Simulation summary

Q: What does RPBE on rescaled r2SCAN geometries give for a free-standing (100) slab, 0.19 nm thick, of AlMo3 (space group Pm-3n, no. 223) (1 atomic layer, both faces Al/Mo-terminated, 300 K, current along the less conductive in-plane <100> axis) (remark: not checked against measurements; functionals differ widely on its moments; very sensitive to the Fermi level)?
A: The conductance per unit width in the ballistic limit (Fermi energy shifted by -0.2 eV) is 1.50 G₀/nm, the conductance per unit width in the ballistic limit (Fermi energy shifted by -0.1 eV) is 1.55 G₀/nm, the conductance per unit width in the ballistic limit (Fermi energy shifted by +0.1 eV) is 2.91 G₀/nm and the conductance per unit width in the ballistic limit (Fermi energy shifted by +0.2 eV) is 4.20 G₀/nm.

Task: estimate the DFT-r2SCAN result for a free-standing (0001) slab, 0.65 nm thick, of Os (osmium) (space group P63/mmc, no. 194) ([11-20] transport, 3 ML slab, 300 K) (remark: not checked against measurements).
Answer: ballistic Landauer conductance per width 12.3 G₀/nm, ballistic conductance per unit area 1.47 ×10¹⁵ S/m², ballistic conductance per area normalized to the bulk value 1.25 and conductivity relative to bulk at the same constant relaxation time 1.09

Task: estimate the DFT-r2SCAN result for a free-standing 1.84 nm thick (111) film of CoSi2 (space group Fm-3m) (18 atomic layers, both faces Si-terminated and cut 0.77 Å above the next Co layer, 300 K, current along [1-21]) (remark: not checked against measurements).
Answer: ballistic Landauer conductance per width 19.3 G₀/nm, ballistic conductance per unit area 0.813 ×10¹⁵ S/m², ballistic conductance per area normalized to the bulk value 1.00 and conductivity relative to bulk at the same constant relaxation time 0.776

Task: estimate the DFT-r2SCAN result for a free-standing 0.42 nm thick (111) film of RuSi (space group Pm-3m) (5 atomic layers, both faces Si-terminated, 300 K, current along [10-1]) (remark: not checked against measurements).
Answer: conductance per unit width in the ballistic limit (Fermi energy shifted by -0.2 eV) 3.97 G₀/nm, conductance per unit width in the ballistic limit (Fermi energy shifted by -0.1 eV) 4.24 G₀/nm, conductance per unit width in the ballistic limit (Fermi energy shifted by +0.1 eV) 5.07 G₀/nm and conductance per unit width in the ballistic limit (Fermi energy shifted by +0.2 eV) 4.35 G₀/nm

Task: estimate the RPBE on rescaled r2SCAN geometries result for a free-standing (110) slab, 2.99 nm thick, of TiN (titanium nitride) (space group Fm-3m, no. 225) ([001] transport, 20 ML slab, 300 K) (remark: not checked against measurements).
Answer: conductance per unit width in the ballistic limit (Fermi energy shifted by -0.2 eV) 35.2 G₀/nm, conductance per unit width in the ballistic limit (Fermi energy shifted by -0.1 eV) 37.5 G₀/nm, conductance per unit width in the ballistic limit (Fermi energy shifted by +0.1 eV) 40.1 G₀/nm and conductance per unit width in the ballistic limit (Fermi energy shifted by +0.2 eV) 41.2 G₀/nm

Q: What does DFT-r2SCAN give for a free-standing (110) slab, 0.68 nm thick, of Ir (iridium) (space group Fm-3m, no. 225) (slab of 5 atomic layers, ordered F adlayer (9.5 atoms/nm²) on the top surface, 300 K, transport along [1-10]) (remark: not checked against measurements; magnetic here, unlike the bulk, perhaps spuriously; functionals differ widely on its moments)?
A: The ballistic Landauer conductance per width is 10.9 G₀/nm, the ballistic conductance per unit area is 1.24 ×10¹⁵ S/m², the ballistic conductance per area normalized to the bulk value is 0.620, the conductivity relative to bulk at the same constant relaxation time is 0.444, the ratio of majority-spin to total ballistic conductance is 51 % and the fraction of the adsorbate-free film's ballistic conductance along the same lattice direction is 0.848.

Task: estimate the RPBE on rescaled r2SCAN geometries result for a free-standing (100) slab, 0.63 nm thick, of Mo (molybdenum) (space group Im-3m, no. 229) (slab of 4 atomic layers, ordered N adlayer (10.1 atoms/nm²) on the top surface, 300 K, transport along [001]) (remark: not checked against measurements; functionals differ widely on its moments).
Answer: ballistic Landauer conductance per width 10.8 G₀/nm, ballistic conductance per unit area 1.32 ×10¹⁵ S/m², ballistic conductance per area normalized to the bulk value 1.06, conductivity relative to bulk at the same constant relaxation time 0.529, ratio of majority-spin to total ballistic conductance 54 % and fraction of the adsorbate-free film's ballistic conductance along the same lattice direction 0.981

Task: estimate the PBEsol on rescaled r2SCAN geometries result for a free-standing (110) slab, 1.13 nm thick, of MoSi2 (molybdenum disilicide) (space group I4/mmm, no. 139) (slab of 5 atomic layers, ordered N adlayer (5.6 atoms/nm²) on the top surface, 300 K, transport along [1-1-1]) (remark: not checked against measurements).
Answer: conductance per unit width in the ballistic limit (Fermi energy shifted by -0.2 eV) 3.23 G₀/nm, conductance per unit width in the ballistic limit (Fermi energy shifted by -0.1 eV) 3.50 G₀/nm, conductance per unit width in the ballistic limit (Fermi energy shifted by +0.1 eV) 4.38 G₀/nm and conductance per unit width in the ballistic limit (Fermi energy shifted by +0.2 eV) 4.21 G₀/nm

Task: estimate the RPBE on rescaled r2SCAN geometries result for a free-standing 0.51 nm thick (110) film of Cu (space group Fm-3m) (4 atomic layers, 300 K, current along [1-10]) (remark: not checked against measurements).
Answer: conductance per unit width in the ballistic limit (Fermi energy shifted by -0.2 eV) 8.06 G₀/nm, conductance per unit width in the ballistic limit (Fermi energy shifted by -0.1 eV) 8.35 G₀/nm, conductance per unit width in the ballistic limit (Fermi energy shifted by +0.1 eV) 8.81 G₀/nm and conductance per unit width in the ballistic limit (Fermi energy shifted by +0.2 eV) 9.02 G₀/nm

Task: estimate the DFT-r2SCAN result for a free-standing (111) slab, 5.07 nm thick, of Al (aluminum) (space group Fm-3m, no. 225) ([1-21] transport, 22 ML slab, 300 K) (remark: not checked against measurements).
Answer: conductance per unit width in the ballistic limit (Fermi energy shifted by -0.2 eV) 74.3 G₀/nm, conductance per unit width in the ballistic limit (Fermi energy shifted by -0.1 eV) 74.2 G₀/nm, conductance per unit width in the ballistic limit (Fermi energy shifted by +0.1 eV) 76.8 G₀/nm and conductance per unit width in the ballistic limit (Fermi energy shifted by +0.2 eV) 79.7 G₀/nm

Task: estimate the DFT-PBEsol result for a free-standing (110) slab, 0.4 nm thick, of CoAl (cobalt aluminide) (space group Pm-3m, no. 221) ([1-10] transport, 2 ML slab, 300 K) (remark: not checked against measurements; functionals differ widely on its moments).
Answer: ballistic Landauer conductance per width 7.21 G₀/nm, ballistic conductance per unit area 1.40 ×10¹⁵ S/m², ballistic conductance per area normalized to the bulk value 3.21, conductivity relative to bulk at the same constant relaxation time 2.04 and ratio of majority-spin to total ballistic conductance 42 %

Task: estimate the RPBE on rescaled r2SCAN geometries result for a free-standing (100) slab, 0.76 nm thick, of Rh (rhodium) (space group Fm-3m, no. 225) (slab of 4 atomic layers, ordered H adlayer (6.9 atoms/nm²) on the top surface, 300 K, transport along [001]) (remark: not checked against measurements; functionals differ widely on its moments).
Answer: ballistic Landauer conductance per width 19.0 G₀/nm, ballistic conductance per unit area 1.91 ×10¹⁵ S/m², ballistic conductance per area normalized to the bulk value 0.821, conductivity relative to bulk at the same constant relaxation time 0.473 and fraction of the adsorbate-free film's ballistic conductance along the same lattice direction 0.919

Q: What does RPBE on rescaled r2SCAN geometries give for a free-standing (100) slab, 0.88 nm thick, of CoSi (cobalt monosilicide) (space group P213, no. 198) (16 atomic layers, both surfaces Co/Si-terminated and cut 0.87 Å above the next Co/Si plane, T = 300 K, transport along the higher-conductivity in-plane <100> direction) (remark: not checked against measurements; functionals differ widely on its moments)?
A: The ballistic Landauer conductance per width is 4.08 G₀/nm, the ballistic conductance per unit area is 0.355 ×10¹⁵ S/m², the ballistic conductance per area normalized to the bulk value is 4.71, the conductivity relative to bulk at the same constant relaxation time is 3.78 and the proportion of the ballistic conductance G_bal in the spin channel with the higher transmission is 58 %.

Q: What does RPBE on rescaled r2SCAN geometries give for a free-standing (100) slab, 1.46 nm thick, of AlPt (space group P213, no. 198) (12 atomic layers, both surfaces Al/Pt-terminated and cut 0.92 Å above the next Al/Pt plane, T = 300 K, transport along the higher-conductivity in-plane <100> direction) (remark: not checked against measurements)?
A: The ballistic Landauer conductance per width is 5.02 G₀/nm, the ballistic conductance per unit area is 0.262 ×10¹⁵ S/m², the ballistic conductance per area normalized to the bulk value is 1.13 and the conductivity relative to bulk at the same constant relaxation time is 1.07.

Task: estimate the DFT-r2SCAN result for a free-standing (001) slab, 0.59 nm thick, of NbAs (niobium arsenide) (space group I41md, no. 109) (4 atomic layers thick, inequivalent surfaces, Nb-terminated top covered by an ordered chlorine overlayer at 8.3 atoms nm⁻², T = 300 K, current ∥ the more conductive in-plane ⟨100⟩ axis) (remark: not checked against measurements).
Answer: ballistic Landauer conductance per width 5.30 G₀/nm, ballistic conductance per unit area 0.698 ×10¹⁵ S/m², ballistic conductance per area normalized to the bulk value 13.8 and conductivity relative to bulk at the same constant relaxation time 10.5

Q: What does PBEsol on rescaled r2SCAN geometries give for a free-standing (10-10) slab, 0.56 nm thick, of MoP (molybdenum phosphide) (space group P-6m2, no. 187) (4-atomic-layer slab, asymmetrically terminated, topmost layer P, 300 K, J ∥ [0001]) (remark: not checked against measurements)?
A: The conductance per unit width in the ballistic limit (Fermi energy shifted by -0.2 eV) is 7.07 G₀/nm, the conductance per unit width in the ballistic limit (Fermi energy shifted by -0.1 eV) is 6.14 G₀/nm, the conductance per unit width in the ballistic limit (Fermi energy shifted by +0.1 eV) is 4.67 G₀/nm and the conductance per unit width in the ballistic limit (Fermi energy shifted by +0.2 eV) is 5.02 G₀/nm.

Task: estimate the PBEsol on rescaled r2SCAN geometries result for a free-standing (110) slab, 0.7 nm thick, of Ta (tantalum) (space group Im-3m, no. 229) (slab of 3 atomic layers, ordered Cl adlayer (6.5 atoms/nm²) on the top surface, 300 K, transport along [001]) (remark: not checked against measurements).
Answer: ballistic Landauer conductance per width 11.8 G₀/nm, ballistic conductance per unit area 1.32 ×10¹⁵ S/m², ballistic conductance per area normalized to the bulk value 0.712, conductivity relative to bulk at the same constant relaxation time 0.605 and fraction of the adsorbate-free film's ballistic conductance along the same lattice direction 0.690

Task: estimate the DFT-r2SCAN result for a free-standing (110) slab, 1.05 nm thick, of RuAl (ruthenium aluminide) (space group Pm-3m, no. 221) (slab of 5 atomic layers, ordered Cl adlayer (7.9 atoms/nm²) on the top surface, 300 K, transport along [1-10]) (remark: not checked against measurements; magnetic here, unlike the bulk, perhaps spuriously; functionals differ widely on its moments; the adsorbed atoms are so close that they probably repel and overlap).
Answer: ballistic Landauer conductance per width 10.2 G₀/nm, ballistic conductance per unit area 0.750 ×10¹⁵ S/m², ballistic conductance per area normalized to the bulk value 0.551, conductivity relative to bulk at the same constant relaxation time 0.334, ratio of majority-spin to total ballistic conductance 41 % and fraction of the adsorbate-free film's ballistic conductance along the same lattice direction 0.818

Task: estimate the PBEsol on rescaled r2SCAN geometries result for a free-standing (110) slab, 1.16 nm thick, of Ag (silver) (space group Fm-3m, no. 225) ([1-10] transport, 8 ML slab, 300 K) (remark: not checked against measurements).
Answer: ballistic Landauer conductance per width 14.5 G₀/nm, ballistic conductance per unit area 0.982 ×10¹⁵ S/m², ballistic conductance per area normalized to the bulk value 1.06 and conductivity relative to bulk at the same constant relaxation time 0.984

Task: estimate the DFT-r2SCAN result for a free-standing (100) slab, 0.43 nm thick, of NiAl (nickel monoaluminide) (space group Pm-3m, no. 221) (thickness 3 atomic layers, two Al-terminated surfaces, T = 300 K, I ∥ [010]) (remark: not checked against measurements).
Answer: ballistic Landauer conductance per width 8.43 G₀/nm, ballistic conductance per unit area 1.52 ×10¹⁵ S/m², ballistic conductance per area normalized to the bulk value 1.54 and conductivity relative to bulk at the same constant relaxation time 1.54

Task: estimate the DFT-r2SCAN result for a free-standing (110) slab, 0.73 nm thick, of Au (gold) (space group Fm-3m, no. 225) ([001] transport, 5 ML slab, 300 K) (remark: not checked against measurements).
Answer: conductance per unit width in the ballistic limit (Fermi energy shifted by -0.2 eV) 6.74 G₀/nm, conductance per unit width in the ballistic limit (Fermi energy shifted by -0.1 eV) 6.95 G₀/nm, conductance per unit width in the ballistic limit (Fermi energy shifted by +0.1 eV) 7.28 G₀/nm and conductance per unit width in the ballistic limit (Fermi energy shifted by +0.2 eV) 7.44 G₀/nm

Task: estimate the PBEsol on rescaled r2SCAN geometries result for a free-standing (10-10) slab, 1.17 nm thick, of Ru (ruthenium) (space group P63/mmc, no. 194) (10-layer slab, Ru-terminated on both sides with an as-cut outer interlayer spacing of 0.78 Å, ordered N adlayer on the top surface at 8.7 atoms/nm², transport along [1-210] at 300 K) (remark: not checked against measurements; functionals differ widely on its moments).
Answer: ballistic Landauer conductance per width 18.2 G₀/nm, ballistic conductance per unit area 1.21 ×10¹⁵ S/m², ballistic conductance per area normalized to the bulk value 0.823, conductivity relative to bulk at the same constant relaxation time 0.566, ratio of majority-spin to total ballistic conductance 50 % and fraction of the adsorbate-free film's ballistic conductance along the same lattice direction 0.864

Task: estimate the PBEsol on rescaled r2SCAN geometries result for a free-standing (10-10) slab, 0.35 nm thick, of VSi2 (vanadium disilicide) (space group P6222, no. 180) (5-layer slab, Si-terminated on both sides, outermost Si–Si interlayer spacing 0.64 Å before relaxation, transport along [0001] at 300 K) (remark: not checked against measurements; functionals differ widely on its moments).
Answer: conductance per unit width in the ballistic limit (Fermi energy shifted by -0.2 eV) 3.06 G₀/nm, conductance per unit width in the ballistic limit (Fermi energy shifted by -0.1 eV) 2.42 G₀/nm, conductance per unit width in the ballistic limit (Fermi energy shifted by +0.1 eV) 2.82 G₀/nm and conductance per unit width in the ballistic limit (Fermi energy shifted by +0.2 eV) 3.20 G₀/nm

Task: estimate the DFT-r2SCAN result for a free-standing (10-10) slab, 1.26 nm thick, of WC (tungsten carbide) (space group P-6m2, no. 187) (10-atomic-layer slab, asymmetrically terminated, topmost layer C, 300 K, J ∥ [0001]) (remark: not checked against measurements; magnetic here, unlike the bulk, perhaps spuriously; functionals differ widely on its moments; another spin state competes).
Answer: ballistic Landauer conductance per width 9.07 G₀/nm, ballistic conductance per unit area 0.557 ×10¹⁵ S/m², ballistic conductance per area normalized to the bulk value 2.51, conductivity relative to bulk at the same constant relaxation time 2.05 and ratio of majority-spin to total ballistic conductance 48 %

Task: estimate the PBEsol on rescaled r2SCAN geometries result for a free-standing (001) slab, 0.84 nm thick, of NiSi (nickel monosilicide) (space group Pnma, no. 62) (atomic layers: 12, termination: Si on Ni (both surfaces), as-cut outer layer spacing: 0.59 Å, adsorbate: H (ordered, top surface), coverage: 5.9 atoms/nm², temperature: 300 K, current direction: [010]) (remark: not checked against measurements).
Answer: conductance per unit width in the ballistic limit (Fermi energy shifted by -0.2 eV) 5.87 G₀/nm, conductance per unit width in the ballistic limit (Fermi energy shifted by -0.1 eV) 6.40 G₀/nm, conductance per unit width in the ballistic limit (Fermi energy shifted by +0.1 eV) 5.54 G₀/nm and conductance per unit width in the ballistic limit (Fermi energy shifted by +0.2 eV) 5.31 G₀/nm

Q: What does DFT-r2SCAN give for a free-standing (110) slab, 4.02 nm thick, of AlIr (space group Pm-3m, no. 221) ([1-10] transport, 19 ML slab, 300 K) (remark: not checked against measurements)?
A: The ballistic Landauer conductance per width is 13.5 G₀/nm, the ballistic conductance per unit area is 0.261 ×10¹⁵ S/m², the ballistic conductance per area normalized to the bulk value is 0.852 and the conductivity relative to bulk at the same constant relaxation time is 0.653.

Q: What does PBEsol on rescaled r2SCAN geometries give for a free-standing (0001) slab, 0.72 nm thick, of TaN (tantalum nitride) (space group P-6m2, no. 187) (5 atomic planes, Ta termination on each side, ordered N adsorption on the top surface at 6.7 atoms nm⁻², [1-100] transport at 300 K) (remark: not checked against measurements)?
A: The ballistic Landauer conductance per width is 6.73 G₀/nm, the ballistic conductance per unit area is 0.727 ×10¹⁵ S/m², the ballistic conductance per area normalized to the bulk value is 15.7 and the conductivity relative to bulk at the same constant relaxation time is 13.8.

Task: estimate the DFT-r2SCAN result for a free-standing (110) slab, 0.84 nm thick, of RhAl (rhodium aluminide) (space group Pm-3m, no. 221) ([001] transport, 4 ML slab, 300 K) (remark: not checked against measurements).
Answer: conductance per unit width in the ballistic limit (Fermi energy shifted by -0.2 eV) 7.40 G₀/nm, conductance per unit width in the ballistic limit (Fermi energy shifted by -0.1 eV) 7.66 G₀/nm, conductance per unit width in the ballistic limit (Fermi energy shifted by +0.1 eV) 7.54 G₀/nm and conductance per unit width in the ballistic limit (Fermi energy shifted by +0.2 eV) 7.63 G₀/nm

Task: estimate the DFT-r2SCAN result for a free-standing (111) slab, 0.62 nm thick, of NiSi2 (nickel disilicide) (space group Fm-3m, no. 225) (atomic layers: 6, termination: Si on Ni (both surfaces), as-cut outer layer spacing: 0.78 Å, adsorbate: F (ordered, top surface), coverage: 8 atoms/nm², temperature: 300 K, current direction: [10-1]) (remark: not checked against measurements).
Answer: conductance per unit width in the ballistic limit (Fermi energy shifted by -0.2 eV) 7.42 G₀/nm, conductance per unit width in the ballistic limit (Fermi energy shifted by -0.1 eV) 6.96 G₀/nm, conductance per unit width in the ballistic limit (Fermi energy shifted by +0.1 eV) 3.94 G₀/nm and conductance per unit width in the ballistic limit (Fermi energy shifted by +0.2 eV) 3.45 G₀/nm

Q: What does RPBE on rescaled r2SCAN geometries give for a free-standing (100) slab, 0.8 nm thick, of CuAl2 (copper dialuminide) (space group I4/mcm, no. 140) (8-layer slab, Al-terminated on both sides, outermost Al–Al interlayer spacing 1.09 Å before relaxation, transport along [010] at 300 K) (remark: not checked against measurements)?
A: The conductance per unit width in the ballistic limit (Fermi energy shifted by -0.2 eV) is 8.14 G₀/nm, the conductance per unit width in the ballistic limit (Fermi energy shifted by -0.1 eV) is 7.82 G₀/nm, the conductance per unit width in the ballistic limit (Fermi energy shifted by +0.1 eV) is 7.50 G₀/nm and the conductance per unit width in the ballistic limit (Fermi energy shifted by +0.2 eV) is 7.84 G₀/nm.

Q: What does PBEsol on rescaled r2SCAN geometries give for a free-standing (001) slab, 1.76 nm thick, of TaAs (tantalum arsenide) (space group I41md, no. 109) (asymmetric slab of 12 atomic layers, Ta-terminated top surface, 300 K, transport along the higher-conductivity in-plane <100> direction) (remark: not checked against measurements)?
A: The ballistic Landauer conductance per width is 8.15 G₀/nm, the ballistic conductance per unit area is 0.361 ×10¹⁵ S/m², the ballistic conductance per area normalized to the bulk value is 8.91, the conductivity relative to bulk at the same constant relaxation time is 6.00 and the ratio of majority-spin to total ballistic conductance is 51 %.

Q: What does r2SCAN on rescaled PBEsol geometries give for a free-standing (10-10) slab, 0.43 nm thick, of Co (cobalt) (space group P63/mmc, no. 194) (4 atomic layers, both surfaces Co-terminated and cleaved 0.71 Å above the next layer, T = 300 K, transport along [0001]) (remark: not checked against measurements)?
A: The conductance per unit width in the ballistic limit (Fermi energy shifted by -0.2 eV) is 4.89 G₀/nm, the conductance per unit width in the ballistic limit (Fermi energy shifted by -0.1 eV) is 5.12 G₀/nm, the conductance per unit width in the ballistic limit (Fermi energy shifted by +0.1 eV) is 6.33 G₀/nm and the conductance per unit width in the ballistic limit (Fermi energy shifted by +0.2 eV) is 6.64 G₀/nm.